{"formula": "CsZnInP2", "sg": "C2/m", "case": "(010) surface, 8.3 Å film", "xc": "PBEsol", "valence band maximum below the vacuum level [eV]": 3.76}
{"formula": "FeKCl4 (001)", "sg": "#14", "case": "9.7 Å film", "xc": "PBEsol", "valence band maximum below the vacuum level [eV]": 6.96}
{"formula": "Li3CeSb2", "sg": "P-3m1", "case": "(10-10) surface, 11.8 Å film", "xc": "HSE06", "valence band maximum below the vacuum level [eV]": 4.05}
{"formula": "ordered Cs0.2Rb0.8F (010)", "sg": "#12", "case": "4.0 Å film", "xc": "LDA", "valence band maximum below the vacuum level [eV]": 5.45}
{"formula": "LuLiTe2 (11-20)", "sg": "#164", "case": "6.3 Å film", "xc": "r2SCAN+D3(BJ)-ATM", "valence band maximum below the vacuum level [eV]": 5.33}
{"formula": "ScLuO3 (100)", "sg": "#62", "case": "8.4 Å film", "xc": "TM", "valence band maximum below the vacuum level [eV]": 5.83}
{"formula": "SrAu2SiSe4", "sg": "I222", "case": "(100) surface, 16.4 Å film", "xc": "HISS", "valence band maximum below the vacuum level [eV]": 5.86}
{"formula": "ScNaCs2H6 (110)", "sg": "#225", "case": "6.3 Å film", "xc": "HSE06", "valence band maximum below the vacuum level [eV]": 5.31}
{"formula": "Cd2KCsP2 (11-20)", "sg": "#164", "case": "8.8 Å film", "xc": "HLE17", "valence band maximum below the vacuum level [eV]": 4.25}
{"formula": "ScRbGeCl6 (11-20)", "sg": "#149", "case": "6.7 Å film", "xc": "r2SCAN", "valence band maximum below the vacuum level [eV]": 7.31}
{"formula": "LiSbO3 (11-20)", "sg": "#167", "case": "5.2 Å film", "xc": "r2SCAN", "valence band maximum below the vacuum level [eV]": 7.40}
{"formula": "Ga3InSe3S", "case": "iron substitutional on gallium (next to 1 In, 1 S and 2 Se) in a sheet, 1 in 12", "xc": "PBEsol", "valence band maximum below the vacuum level [eV]": 5.05}
{"formula": "GeSi5 (010)", "sg": "#11", "case": "7.7 Å film, hydrogen-capped", "xc": "HSE06", "valence band maximum below the vacuum level [eV]": 5.06}
{"formula": "AuKC2 (110)", "sg": "#123", "case": "9.0 Å film", "xc": "TPSS", "valence band maximum below the vacuum level [eV]": 4.80}
{"formula": "TiHf3S4Se4", "case": "2D sheet", "xc": "PBEsol", "valence band maximum below the vacuum level [eV]": 5.59}
{"formula": "Hg2Cd3S2Te3 (010)", "sg": "#8", "case": "8.8 Å film", "xc": "HSE03", "valence band maximum below the vacuum level [eV]": 5.81}